DFT results

- Rb6O2Se (P31m), at 300 K: r2SCAN+rVV10 frequency at which the normalised accumulated lattice thermal conductivity for 100 nm crystallites reaches 50% 28 cm⁻¹, frequency at which the normalised accumulated lattice thermal conductivity for 100 nm crystallites reaches 90% 85 cm⁻¹
- ZnCeSbO (P4/nmm), at 300 K: r2SCAN meta-GGA frequency at which the normalised accumulated lattice thermal conductivity for 100 nm crystallites reaches 50% 57 cm⁻¹, frequency at which the normalised accumulated lattice thermal conductivity for 100 nm crystallites reaches 90% 291 cm⁻¹
- wolframite-type manganese(II) molybdate, at 600 K: r2SCAN+U frequency at which the normalised accumulated lattice thermal conductivity for 100 nm crystallites reaches 50% 97 cm⁻¹, frequency at which the normalised accumulated lattice thermal conductivity for 100 nm crystallites reaches 90% 359 cm⁻¹
- La2MgSnO6 (P21/c), at 600 K: r2SCAN meta-GGA frequency at which the normalised accumulated lattice thermal conductivity for 100 nm crystallites reaches 50% 60 cm⁻¹, frequency at which the normalised accumulated lattice thermal conductivity for 100 nm crystallites reaches 90% 300 cm⁻¹
- RhGaCa2O5 (Cmc21), at 600 K: r2SCAN meta-GGA frequency at which the normalised accumulated lattice thermal conductivity for 100 nm crystallites reaches 50% 106 cm⁻¹, frequency at which the normalised accumulated lattice thermal conductivity for 100 nm crystallites reaches 90% 275 cm⁻¹
- Ba2LiB5O10 (P21/m), at 300 K: r2SCAN meta-GGA frequency at which the normalised accumulated lattice thermal conductivity for 100 nm crystallites reaches 50% 65 cm⁻¹, frequency at which the normalised accumulated lattice thermal conductivity for 100 nm crystallites reaches 90% 456 cm⁻¹
- Nb3O7F (Cm), at 300 K: r2SCAN meta-GGA frequency at which the normalised accumulated lattice thermal conductivity for 100 nm crystallites reaches 50% 126 cm⁻¹, frequency at which the normalised accumulated lattice thermal conductivity for 100 nm crystallites reaches 90% 469 cm⁻¹
- ThSrP2S8 (P42/mbc), at 600 K: r2SCAN+rVV10 frequency at which the normalised accumulated lattice thermal conductivity for 100 nm crystallites reaches 50% 32 cm⁻¹, frequency at which the normalised accumulated lattice thermal conductivity for 100 nm crystallites reaches 90% 80 cm⁻¹
- Ca4TiN4 (P-1), at 300 K: r2SCAN meta-GGA frequency at which the normalised accumulated lattice thermal conductivity for 100 nm crystallites reaches 50% 93 cm⁻¹, frequency at which the normalised accumulated lattice thermal conductivity for 100 nm crystallites reaches 90% 260 cm⁻¹
- HfNa2Si2O7 (P-1), at 300 K: r2SCAN meta-GGA frequency at which the normalised accumulated lattice thermal conductivity for 100 nm crystallites reaches 50% 65 cm⁻¹, frequency at which the normalised accumulated lattice thermal conductivity for 100 nm crystallites reaches 90% 388 cm⁻¹
- GaBaF5 (P212121), at 300 K: r2SCAN meta-GGA frequency at which the normalised accumulated lattice thermal conductivity for 100 nm crystallites reaches 50% 47 cm⁻¹, frequency at which the normalised accumulated lattice thermal conductivity for 100 nm crystallites reaches 90% 144 cm⁻¹
- Tm2BaO4 (Pnma), at 300 K: r2SCAN meta-GGA frequency at which the normalised accumulated lattice thermal conductivity for 100 nm crystallites reaches 50% 85 cm⁻¹, frequency at which the normalised accumulated lattice thermal conductivity for 100 nm crystallites reaches 90% 148 cm⁻¹
- GaCdAsS (R3m), at 300 K: r2SCAN meta-GGA frequency at which the normalised accumulated lattice thermal conductivity for 100 nm crystallites reaches 50% 64 cm⁻¹, frequency at which the normalised accumulated lattice thermal conductivity for 100 nm crystallites reaches 90% 130 cm⁻¹
- DyCl3 (Cmcm), at 600 K: r2SCAN+rVV10 frequency at which the normalised accumulated lattice thermal conductivity for 100 nm crystallites reaches 50% 53 cm⁻¹, frequency at which the normalised accumulated lattice thermal conductivity for 100 nm crystallites reaches 90% 141 cm⁻¹
- CaGa2O4 (P21/c), at 300 K: r2SCAN meta-GGA frequency at which the normalised accumulated lattice thermal conductivity for 100 nm crystallites reaches 50% 52 cm⁻¹, frequency at which the normalised accumulated lattice thermal conductivity for 100 nm crystallites reaches 90% 222 cm⁻¹
- BaSrAg2As2 (P-3m1), at 300 K: r2SCAN+rVV10 frequency at which the normalised accumulated lattice thermal conductivity for 100 nm crystallites reaches 50% 56 cm⁻¹, frequency at which the normalised accumulated lattice thermal conductivity for 100 nm crystallites reaches 90% 94 cm⁻¹
- Pt2KS3 (R-3m), at 600 K: r2SCAN meta-GGA frequency at which the normalised accumulated lattice thermal conductivity for 100 nm crystallites reaches 50% 42 cm⁻¹, frequency at which the normalised accumulated lattice thermal conductivity for 100 nm crystallites reaches 90% 171 cm⁻¹
- RuPS (P21/c), at 600 K: r2SCAN meta-GGA frequency at which the normalised accumulated lattice thermal conductivity for 100 nm crystallites reaches 50% 139 cm⁻¹, frequency at which the normalised accumulated lattice thermal conductivity for 100 nm crystallites reaches 90% 256 cm⁻¹
- NbYN2 (P63/mmc), at 300 K: r2SCAN meta-GGA frequency at which the normalised accumulated lattice thermal conductivity for 100 nm crystallites reaches 50% 179 cm⁻¹, frequency at which the normalised accumulated lattice thermal conductivity for 100 nm crystallites reaches 90% 230 cm⁻¹
- Zr2Se (Pnnm), at 600 K: r2SCAN meta-GGA frequency at which the normalised accumulated lattice thermal conductivity for 100 nm crystallites reaches 50% 84 cm⁻¹, frequency at which the normalised accumulated lattice thermal conductivity for 100 nm crystallites reaches 90% 151 cm⁻¹
- MnNaAs (P4/nmm), at 300 K: r2SCAN meta-GGA frequency at which the normalised accumulated lattice thermal conductivity for 100 nm crystallites reaches 50% 76 cm⁻¹, frequency at which the normalised accumulated lattice thermal conductivity for 100 nm crystallites reaches 90% 165 cm⁻¹
- dialuminum triselenide (Cc), at 300 K: r2SCAN+rVV10 frequency at which the normalised accumulated lattice thermal conductivity for 100 nm crystallites reaches 50% 54 cm⁻¹, frequency at which the normalised accumulated lattice thermal conductivity for 100 nm crystallites reaches 90% 123 cm⁻¹
- CrCuAgF6 (C2/c), at 300 K: r2SCAN+U frequency at which the normalised accumulated lattice thermal conductivity for 100 nm crystallites reaches 50% 50 cm⁻¹, frequency at which the normalised accumulated lattice thermal conductivity for 100 nm crystallites reaches 90% 207 cm⁻¹
- gallium(III) selenite (P63/m), at 600 K: r2SCAN meta-GGA frequency at which the normalised accumulated lattice thermal conductivity for 100 nm crystallites reaches 50% 51 cm⁻¹, frequency at which the normalised accumulated lattice thermal conductivity for 100 nm crystallites reaches 90% 166 cm⁻¹